First-principles data

When one NH3 molecule in amorphous phase of GeS2 (lowest-energy interstitial site of one cell, centre 2.55 Å from the nearest pristine host atom, shortest contact with the host N···Ge 2.00 Å, static configuration) is calculated with r2SCAN+rVV10 (remark: a learned potential made the glass), the Bader charge of the molecule is 0.16 e, the longest bond length in the molecule is 1.041 Å, the largest displacement of an atom of the glass is 0.49 Å and the strain energy of the glass is 0.46 eV.
When one H2O molecule in amorphous phase of GeSe (guest at the saddle point, in the migration bottleneck of one glass model, centred 1.98 Å from the nearest atom before gas insertion, tightest contact H to Se 2.06 Å) is calculated with r2SCAN+rVV10 (remark: a learned potential made the glass; a lower path may be missing), the Bader charge of the molecule is -0.07 e, the longest bond length in the molecule is 0.990 Å, the largest displacement of an atom of the glass is 1.06 Å and the strain energy of the glass is 0.74 eV.
We ran r2SCAN+rVV10 on one CH4 molecule in amorphous phase of As2Se3 (lowest-energy interstitial site of one cell, centre 2.72 Å from the nearest pristine host atom, shortest contact with the host H···Se 3.02 Å, static configuration) (remark: a learned potential made the glass) and found that its Bader charge of the molecule is -0.04 e, its longest bond length in the molecule is 1.094 Å, its largest displacement of an atom of the glass is 2.82 Å, its strain energy of the glass is 0.08 eV and its strain energy that stays once the gas is removed is 0.07 eV.
We ran r2SCAN+rVV10 on one N2 molecule in amorphous phase of TiSi2O6 (at one cell's bottleneck, in a ring of 3 Ti, 4 Si and 7 O atoms, centred 2.21 Å from the nearest atom of the undisturbed glass, closest contact N to O 2.49 Å, at the transition state) (remark: a learned potential made the glass) and found that its Bader charge of the molecule is -0.02 e, its bond length in the molecule is 1.112 Å, its largest displacement of an atom of the glass is 0.35 Å and its strain energy of the glass is 0.48 eV.